formula & symmetry & theory & result \\
\hline
Al4CoFe3 & P4/mmm & r²SCAN+DMFT at 600 K with a fixed double counting, paramagnetic & band gap of the paramagnetic state from DMFT 0.0 eV; largest DMFT instantaneous on-site magnetic moment (z component) 1.88 μB; maximum single-axis long-lived local moment of the paramagnetic phase from DMFT 1.09 μB \\
Bi2Ge2Se5 & P-3m1 & r²SCAN+rVV10 & net magnetization 0.00 μB/atom \\
MnCoF6 & P2/c & r²SCAN+U & calculated minimum direct band gap 1.08 eV \\
Zn3Ti2Si & P2/m & r²SCAN & ΔHf -0.37 eV per atom \\